Calculated properties

With r2SCAN+rVV10, we obtain for MgZn₂Cl₆ in C2/m, #12 (-2.25% isotropic strain within the (001) plane) (remark: doubtful) an electron band mass of 0.45 mₑ.

With LDA, we obtain for PdO₂F₂ in P1̄, #2 (+0.8% isotropic strain within the (100) plane) an electron band mass of 1.91 mₑ.

Calculations on Tl₂NbO₃F in I4mm, #107 with PBEsol (remark: doubtful) yield an electron band mass of 0.44 mₑ.

In experiments on unstrained In2O3 (Ia-3), the electron mass is 0.3 m_e (density-of-states). Calculations on rh-In₂O₃ (-4.5% [11̄00] uniaxial strain) with r²SCAN yield an electron band mass of 0.19 mₑ.

Experiment gives ZnTe (F-43m) an electron mass of 0.12 m_e (weighted average over directions). With r²SCAN, we obtain for wurtzite ZnTe in P63mc an electron band mass of 0.11 mₑ.

Calculations on KNaPuCl₆ in Cm, #8 with PBEsol (remark: doubtful) yield an electron band mass of 5.20 mₑ.

Calculations on Ag₃SnF₇ in R3m, #160 with PBEsol yield an electron band mass of 0.44 mₑ.

Calculations on n-decane (C₁₀H₂₂) (1 GPa) with non-SCC DFTB+LJ (tight binding) (remark: doubtful) yield an electron band mass of 9.14 mₑ.

Calculations on C₇H₃ClN₂O₂ in P1̄, #2 (1.5 GPa) with r2SCAN+D3(BJ)-ATM (remark: doubtful) yield an electron band mass of 7.37 mₑ.

With r2SCAN+D3(BJ), we obtain for CClN in Pmmn, #59 (1.5 GPa) an electron band mass of 0.83 mₑ.

Calculations on C₁₇H₁₅NO₄ in P1, #1 (-1% isotropic strain within the (001) plane) with rVV10 (remark: doubtful) yield an electron band mass of 5.05 mₑ.

With SCAN+rVV10, we obtain for BaSr₂Bi₂O₆ in I4/mmm, #139 an electron band mass of 0.58 mₑ.

Calculations on ordered Sc₀.₆Al₀.₂Ga₀.₂N in Imm2, #44 with rSCAN yield an electron band mass of 0.37 mₑ.

With vdW-DF-cx, we obtain for Sr₂Bi₂O₇ in C2/m, #12 (lattice parameters set to Ba₂Bi₂O₇ values) an electron band mass of 0.46 mₑ.

With LAK, we obtain for BaHfSb₂O₈ in C2/m, #12 (lattice parameters set to BaHfAs₂O₈ values) an electron band mass of 0.47 mₑ.

Calculations on orthorhombic HgO (-2.4% strain along the [010] axis, no transverse cell relaxation) with r2SCAN+D3(BJ) yield an electron band mass of 1.21 mₑ.

With r²SCAN, we obtain for Ba₄PbBr₁₀ in I4/m, #87 an electron band mass of 1.42 mₑ.

Calculations on Na₂LiSbSe₄ in I4̄, #82 with mBJ yield an electron band mass of 1.03 mₑ.

With r2SCAN+D3(BJ), we obtain for C₂H₆Se₆ in P2₁/c, #14 (-1% [010] uniaxial strain) an electron band mass of 1.42 mₑ.

Calculations on InNiGaF₆ in P312, #149 with PBEsol yield an electron band mass of 3.69 mₑ.

With rVV10, we obtain for C₃₄H₁₆ in P2₁/c, #14 (-2.25% isotropic strain within the (001) plane) an electron band mass of 1.15 mₑ.

Calculations on Zn3HgSe4 in Pmm2 with HSEsol yield an electron band mass of 0.10 mₑ.

With HSE06, we obtain for AgC₂N₃ in Cmcm, #63 (+1% [001] uniaxial strain) an electron band mass of 0.43 mₑ.

With vdW-DF3-opt2, we obtain for C8H5ClN4 in P-1 an electron band mass of 1.82 mₑ.

With r²SCAN, we obtain for Zn₂SiO₄-V in Imma, #74 (-3.6% isotropic strain within the (100) plane) an electron band mass of 0.34 mₑ.

With LDA, we obtain for Cd2SeTe in P-4m2 (+1% uniaxial strain along [100]) an electron band mass of 0.04 mₑ.

With PBEsol+D3, we obtain for C₂H₆S₂ in P2₁2₁2₁, #19 ([100], [010] shear strain component = +4.5%) an electron band mass of 1.37 mₑ.

Calculations on ordered K₁.₅Rb₁.₅H₂Br in C2, #5 with HSE06 yield an electron band mass of 0.62 mₑ.

With HSE06, we obtain for SrPbW₂O₈ in I4̄, #82 an electron band mass of 1.24 mₑ.

Calculations on NaYCo₄O₈ in F4̄3m, #216 (-1% isotropic strain within the (001) plane) with PBEsol (remark: doubtful) yield an electron band mass of 0.99 mₑ.

With vdW-DF3-opt1, we obtain for N in Cmcm, #63 (4.5 GPa) an electron band mass of 1.53 mₑ.

With PBEsol, we obtain for RbMgAgTe₂ in Cmme, #67 (remark: doubtful) an electron band mass of 0.31 mₑ.